NiSi(010) (clean surface, Pnma indexing, b = shortest axis), surface Ni atom (bonded to 4 Si, and to Br of the adsorbate; 0.2 Å above the adsorbate-free surface's top heavy atom) beside intact adsorbed HBr, surface concentration Γ = 0.89 nm⁻²
functional: RPBE ΔSCF on r²SCAN+rVV10 geometries
remark: its lab check passed, but had no case like this; the thin slab distorts; the surface is metastable, as it has a lower form; at best metastable, as a reacted form is lower
XPS chemical shift of Ni 2p3/2 from the substrate component: -0.83 eV

clean (0001) surface of ruthenium, W atom (in C5O5W; bonded to 5 C, and to 3 Ru of the surface) of reacted W(CO)6 (split into C5O5W (on Ru) and CO (on Ru)), surface concentration Γ = 0.99 nm⁻²
functional: PBEsol ΔSCF on r²SCAN+rVV10 geometries
remark: its lab check passed, but had no case like this; its calibration, in a metal, may not carry over; other products may be lower; less sure for a transition metal in a compound
W 4f7/2 XPS peak position on a Fermi-referenced binding-energy scale calibrated with one measured line: 31.06 eV

amorphous form of InGaZnO4, O atom (bonded to 2 In and 1 Ga; 3.11 Å from the defect) at an O vacancy (charge +2; the missing O was bonded to 1 In, 2 Ga and 1 Zn; nearest metals Ga at 2.2 Å, Ga at 2.2 Å, In at 2.3 Å, Zn at 2.7 Å and In at 3.3 Å)
functional: r2SCAN
remark: such values missed their lab check; a learned potential made the glass
¹⁷O NMR quadrupolar coupling parameter C_Q: 5.80 MHz
quadrupole asymmetry parameter η: 0.33

rearranged fluorinated β-Ga2O3(010) (terminal F and μ-F) + 5.8 adsorbed HF/nm², removal of one surface atom as H2O(g), 1.37 nm² surface cell
functional: RPBE//r²SCAN+rVV10
remark: not checked against measurements; a rebuilt layer, which a real surface needn't reach; an upper bound
E_removal (easiest site found, any ligands from the surface): 0.76 eV

amorphous Al2O3 surface at a coverage of 7.2 OH per nm², surface O atom (bonded to H and 2 Al; donating an H bond to Cl; 2.4 Å below the adsorbate-free surface's top heavy atom) beside reacted SiMeCl3 (split into CH3Cl2Si (on O) and Cl (with no bond to the surface)), surface concentration Γ = 0.90 nm⁻²
functional: HSE06 ΔSCF on r²SCAN+rVV10 geometries
remark: its lab check passed, but had no case like this; one small patch, and a learned potential made the glass; the surface is metastable, as it has a lower form; other products may be lower
O 1s binding energy (referenced to the vacuum level of the adsorbate-free surface, calibrated to one measured line): 538.08 eV
XPS chemical shift of O 1s from the substrate component: 2.09 eV

interstitial H in amorphous In-Ga-Zn oxide (In:Ga:Zn = 5:1:6)
functional: HSE06 (relaxed in HSE06)
remark: a learned potential made the glass; probably too shallow; leaves out levels buried in the valence band
scatter (standard deviation) over sites of the occupied Kohn-Sham level of H, q = -1: 0.12 eV

SiBr3CH3(ads) → SiBr2CH3(ads) + Br(ads) on Si-terminated C54-phase TiSi2(111)
functional: harmonic transition-state theory on r²SCAN+rVV10//rev-vdW-DF2
remark: the same calculation in rev-vdW-DF2 missed its lab check on barriers
log10 kf(200 °C) in s⁻¹: 6.3
log10 kf(300 °C) in s⁻¹: 7.4
log10 kf(400 °C) in s⁻¹: 8.2
log₁₀(k_−1/s⁻¹), reverse step, per site with θ = 1 for each reacting adsorbate, T = 300 °C: 1.5
log10 of the reactive sticking probability at 300 °C: -5.7

hafnon (HfSiO4), interstitial B diffusion, path: the lowest for long-range travel along one line, charge -1
functional: PBEsol
remark: a rival form or path lies close; not checked against measurements
migration volume ΔVm = ∂Em/∂P: -7.9 Å3
slope of migration energy vs. tensile biaxial strain in the (001) plane: 198 meV/%
lowest (signed) strain coefficient of the migration energy among orientations, under uniaxial tension along [100]: -14 meV/%
highest change in migration barrier per unit tensile strain over all orientations, uniaxial stress along [100]: 200 meV/%

amorphous AlOF, reaction Al* + F* + H2(g) → AlH* + HF(g) at a top Al atom (originally bonded to 4 F and 2 O), in a rebuilt form of the surface, 1.39 nm² cell
functional: rev-vdW-DF2//r²SCAN+rVV10
remark: not checked against measurements; one site of one small amorphous model
ligand-uptake reaction energy: 1.86 eV

Al8Mo3 (space group C2/m, No. 12)
functional: PBEsol
remark: not checked against measurements; it has a gap in HSE06, so may be no metal
areal ballistic conductance for transport normal to the (001) plane: 0.0203 ×10¹⁵ S/m²
areal ballistic conductance for transport normal to the (100) plane: 0.0237 ×10¹⁵ S/m²
areal ballistic conductance for transport normal to the (010) plane: 0.0167 ×10¹⁵ S/m²
areal ballistic conductance for transport normal to the (110) plane: 0.0177 ×10¹⁵ S/m²
areal ballistic conductance for transport normal to the (101) plane: 0.0228 ×10¹⁵ S/m²
areal ballistic conductance for transport normal to the (011) plane: 0.0173 ×10¹⁵ S/m²

otherwise hydrogen-terminated Si(110) surface, band of the bend of SiH bonded to three Si (4 modes per cell) at the reacting site after the step SiH3CH3(g) → SiH2CH3* + H* (at two bonded surface atoms (bare Si and bare Si)), cell area 1.3 nm²
functional: rev-vdW-DF2
remark: not checked against measurements; the product may have lower forms
IR intensity per cell from the dynamic dipole normal to the surface: 1.9 km/mol

one HCl molecule on freestanding O-doped porous monolayer h-BN (one N and the three adjacent atoms removed, O substituting for the 6 rim atoms)
functional: HSE06-D3(BJ) on r²SCAN+rVV10 geometries
remark: r2SCAN+rVV10 missed its lab check on the few such cases measured
adsorption energy at the physisorption minimum (negative for binding): -0.360 eV

RhAl (space group Pm-3m, No. 221), freestanding 0.63-nm-thick (110)-oriented thin film, 3 atomic planes, ordered array of 8 O adatoms per nm² on the upper surface, at 300 K, current flow in the [1-10] direction
functional: r2SCAN
remark: not checked against measurements
G_ball/W: 2.98 G₀/nm
Sharvin conductance per unit area: 0.366 ×10¹⁵ S/m²
ballistic conductance per unit area relative to bulk: 0.890
relative conductivity σ/σ_bulk (constant-τ approximation, same τ for both): 0.306
fraction of the adsorbate-free film's ballistic conductance along the same lattice direction: 0.564

Rb3Cu8Se6 (space group C2/m), r2SCAN structure, axes b < c < a
functional: r2SCAN
resistivity-mean free path product ρλ in the constant-λ approximation (from the orientationally averaged conductivity): 54.3 ×10⁻¹⁶ Ω m²

1,3-dimethylimidazol-2-ylidene adsorbed on bare Mo(110), non-dissociative adsorption, θ = 0.89 nm⁻²
functional: r²SCAN+rVV10
remark: this method missed its lab check
adsorbate binding energy Eb (more negative = stronger binding): -3.68 eV

Ti-site Re in amorphous TiN, arithmetic mean over sites
functional: PBEsol on r²SCAN geometries
remark: not checked against measurements; a learned potential made the glass; sites were chosen for an easy hop of the host's atom
Eb(solute–V_Ti), neighbouring pair, positive for attraction: 0.02 eV
migration energy for exchange with a neighbouring Ti vacancy: 1.52 eV
activation energy offset from titanium self-diffusion by vacancy hopping (migration energy difference minus vacancy binding energy): 0.37 eV

HfSi (space group Pnma, No. 62), (210) slab, outer planes as cut: Si2/Hf2/Hf2/Si2 at depths of 0.0/0.2/0.7/0.8 Å, axes: 6.9 × 3.8 × 5.2 Å
functional: RPBE//rev-vdW-DF2
remark: not checked against measurements
E_vac − EF: 4.03 eV

GaN (wurtzite), B content 4.17% of cation sites, σ = 0, single SQS configuration, Ga46B2N48
functional: r²SCAN+rVV10
remark: the same calculation in HSE06 missed its lab check
calculated electronic band gap (counting any defect levels): 2.47 eV

Mo2O2Cl8(s), molecular crystal, SG P-1, 1 f.u./primitive cell
functional: rev-vdW-DF2
density: 2.981 g cm⁻³
lowest Γ-point optical phonon wavenumber: 44 cm^-1

the reaction Rh(cyclo[CH2CHCHCHCHCH])* → Rh* + cyclo[CH2CHCHCHCHCH]* on Rh(111)
functional: rev-vdW-DF2
remark: this method missed its lab check; DFT didn't follow the whole path
ETS − EIS, with the adsorbed reactant as initial state: 0.80 eV

H-covered 4H-SiC(000-1) with bilayer steps, reaction SiH3(g) + H* → SiH4(g) (abstraction by a radical) at a surface Si atom at a step's edge, 2.62 nm² cell
functional: HSE06-D3(BJ)//r²SCAN+rVV10
remark: r2SCAN+rVV10 missed its lab check on barriers; a barrierless path may exist
ΔE‡ (from the adsorbed state): 0.18 eV
apparent barrier referenced to separated reactants: -0.17 eV
activation energy of the reverse reaction starting from the adsorbed products: 0.19 eV
Ea,overall incl. desorption (largest energy increase from any state to a later one): 0.30 eV

sublimation Ga2(C7H13N2)2(Me)4(s) → Ga2(C7H13N2)2(Me)4(g) (C7H13N2 has SMILES CC(C)[N-]C1=NCCC1), molecular solid, P21/c, 2 f.u. per primitive cell, assumed isostructural with the aluminum analogue
functional: rev-vdW-DF2
remark: this method missed its lab check on differences between like compounds; probably too high, as the crystal has no thermal expansion or disorder
solid-to-vapor entropy change at 1 bar and 298 K: 252 J/(mol K)

bare CoSi2(111), ending in a Si-Co-Si trilayer, intact adsorbed SiMe2(NMe2)2, coverage 0.91 per nm²
functional: r²SCAN on r²SCAN+rVV10 geometries
work function after adsorption: 3.02 eV

amorphous oxide of In and Zn in the atomic ratio 1:3, In atom (neighbours O at 2.07, 2.10, 2.13, 2.19 and 2.27 Å; nearest metal Zn at 2.98 Å; 4.03 Å from the defect) at an O vacancy (charge +1; the missing O was bonded to 2 In and 2 Zn; nearest metals Zn at 1.8 Å, In at 2.1 Å, Zn at 2.2 Å, In at 2.9 Å and Zn at 3.0 Å)
functional: LAK on r²SCAN geometries
remark: not checked against measurements; a learned potential made the glass; it may ionize in a larger cell; the isotropic part lacks core polarization; this form is never the stable one in HSE06
¹¹⁵In hyperfine tensor average (Axx + Ayy + Azz)/3: 40.9 MHz
¹¹⁵In HFCC (smallest-magnitude principal component): 39.2 MHz
¹¹⁵In A-tensor principal value (middle by absolute value): 39.6 MHz
¹¹⁵In hyperfine coupling tensor principal component (largest in magnitude): 43.9 MHz